DFT results

Q: What does r2SCAN give for an added Nb atom in a-SiN:H (H content 20 at.%) (defect charge 0, energetically preferred site of each cell, arithmetic mean over cells) (remark: not checked against measurements; the glass is a bond-switching model)?
A: The E_sol (ref. bulk Nb) is 1.08 eV and the formation energy with μ_Nb set to the energy of an isolated Nb atom is -5.34 eV.